InRu2Sb5 [Pc]
functional: r²SCAN+rVV10
ΔEf: -0.21 eV atom⁻¹

ScMnMgO4 [C2/c]
functional: r²SCAN+U
ΔEf: -2.98 eV atom⁻¹